Q: What does rev-vdW-DF2 give for the reaction HCOOH* → HCO* + OH* on Mo(321) precovered with 2.4 (Cp) per nm² (1.67 nm² cell) (remark: the layer has a lower arrangement that the search missed)?
A: The r(C···O) of the scissile bond in the transition structure is 1.87 angstrom, the magnitude of the imaginary frequency at the transition state in the rigid-slab approximation is 326 1/cm, the transition-state net Bader charge of the adsorbate is -1.21 e and the ZPE correction to the forward barrier is -0.04 eV.